Calculated properties

| Crystal | Space group | Theory | ρ_calc [g/cm^3] | Formation energy with respect to competing phases [meV atom⁻¹] | DOS at the Fermi level [per eV per atom] |
|---|---|---|---|---|---|
| Bi2Ge2SbTe5 | #166 | r²SCAN+D4 | 7.03 | 43 | 0.01 |